Formula	System	Method	Remark	Result
a-InGaZnO4 (6.9 OH/nm²)	band of the bend of OH bonded to Ga and In (mixed with the antisymmetric deformation of SiH3 bonded to O; the higher in wavenumber of 2 such; 2 modes per cell) at the reacting site before the step O-H* + O-SiH3* → (O)2SiH2* + H2 (earlier: SiH3(NiPr2) binds at O-H and loses NiPr2 as HNiPr2), cell covering 1.2 square nanometres	r2SCAN+rVV10	such values missed their lab check in r2SCAN+rVV10; one small patch, and a learned potential made the glass	ω_harm (lowest mode of the band) 971 cm^-1; harmonic frequency ω of the band's highest-frequency mode 1003 cm^-1; ω_harm for an E-field along the surface normal 995 cm^-1; harmonic frequency for in-plane polarization 974 cm^-1
GaAs(110) with OH and H coadsorbed one per site on all first-layer Ga and As atoms respectively	band of the Ga-O stretch of OH bonded to Ga (3 modes per cell) at the reacting site after the step O-H* + SiMe3(NMe2) → O-SiMe3* + HNMe2, cell covering 1.4 square nanometres	r2SCAN+rVV10	the product may have lower forms	ω_harm (lowest mode of the band) 610 cm^-1; harmonic frequency ω of the band's highest-frequency mode 631 cm^-1
β-Si3N4(0001) with NH2 and NH coverages of 6.0 and 6.0 nm⁻²	band of the scissor of NH2 bonded to Hf and Si (3 modes per cell) at the reacting site before the step N-HfCl3* + N2H4 → N-HfCl2(NHNH2)* + HCl (earlier: HfCl4 binds at N-H and loses Cl as HCl), cell covering 1.5 square nanometres	r2SCAN+rVV10	such values missed their lab check in r2SCAN+rVV10	ω_harm (lowest mode of the band) 1549 cm^-1; harmonic frequency ω of the band's highest-frequency mode 1570 cm^-1
α-cristobalite SiO2(101) with 4.9 single silanols per nm²	band of the antisymmetric C-H stretch of CH3 bonded to C (6 modes per cell) at the reacting site after the step O-HfCl3* + tBuOH → O-HfCl2(OtBu)* + HCl (earlier: HfCl4 binds at O-H and loses Cl as HCl), 1.6 nm² cell	r2SCAN+rVV10	such values missed their lab check in r2SCAN+rVV10; the product may have lower forms	ω_harm (lowest mode of the band) 3072 cm^-1; harmonic frequency ω of the band's highest-frequency mode 3113 cm^-1
ruthenium(0001) carrying a quarter monolayer of oxygen in hcp hollows, (2×2)	band of the symmetric C-H stretch of CH3 bonded to Si (3 modes per cell) at the reacting site after the step SiMe3(NMe2) → SiMe3* + NMe2*, cell covering 1.0 square nanometres	r2SCAN+rVV10	such values missed their lab check in r2SCAN+rVV10; the product may have lower forms	ω_harm (lowest mode of the band) 3000 cm^-1; harmonic frequency ω of the band's highest-frequency mode 3009 cm^-1
clean Rh(111) surface	band of the bend of CH bonded to two C and Rh (mixed with the bend of CH bonded to two C and Ru; the 6th highest in wavenumber of 6 such; 4 modes per cell) at the reacting site after the step RuCp2 → Ru(C5H5)* + C5H5*, cell covering 1.0 square nanometres	r2SCAN+rVV10	such values missed their lab check in r2SCAN+rVV10; the product may have lower forms	ω_harm (lowest mode of the band) 751 cm^-1; harmonic frequency ω of the band's highest-frequency mode 791 cm^-1